DFT results

compound; space group; system; functional; remark; surface energy [J/m2]
Ni2SeS; #187; (11-20)-oriented surface, d_slab = 3.6 Å; GGA-PBE; -; 0.09
hexagonal close-packed Rh; -; (0001)-oriented surface, d_slab = 4.4 Å; GGA-PBE; -; 1.92
ZrS2; #14; (001)-oriented surface, d_slab = 6.2 Å; GGA-PBE; doubtful: it includes the strain energy of another functional's geometry; 0.58
NiFe; #166; (10-10)-oriented surface, d_slab = 5.0 Å; EAM (force field); -; 1.79